Calculations on FLi [No. 225] (tensile axis ∥ [100], all other σ_ij = 0) with DFT (r2SCAN) yield a Young's modulus (at small strain) of 119 GPa.